First-principles data

formula; space group; functional; remark; result
CuCl4; P21/c; r2SCAN meta-GGA; the magnetic order is undecided; "largest atomic magnetic moment 0.56 Bohr magnetons; magnetization 0.09 T; energy by which FM order is favored over the best competing order 0.0 meV per magnetic atom"
MnFeO2; C2/m; r2SCAN+U; -; "largest atomic magnetic moment 4.23 Bohr magnetons; magnetization 0.00 T; energy by which FM order is favored over the best competing order -69 meV per magnetic atom"
LiNi2TeO6; R3; r2SCAN meta-GGA; -; "largest atomic magnetic moment 1.62 Bohr magnetons; magnetization 0.00 T; energy by which FM order is favored over the best competing order -4 meV per magnetic atom"
Mn3O4(OH)2; C2; r2SCAN+U; -; "largest atomic magnetic moment 4.03 Bohr magnetons; magnetization 1.34 T"